DFT results

crystal; symmetry; method; plasma frequency [eV]; rms Fermi velocity ⟨v_F²⟩^(1/2) [×10⁵ m/s]; resistivity–mean free path product (ρλ) [×10⁻¹⁶ Ω m²]; min. plasma freq. [eV]; Drude plasma energy (maximum over directions) [eV]; ρλ along the most favorable axis [×10⁻¹⁶ Ω m²]
La₃RuGa₂ intermetallic; Pnma; r2SCAN meta-GGA; 1.90; 1.94; 28.3; 1.70; 2.16; 22.6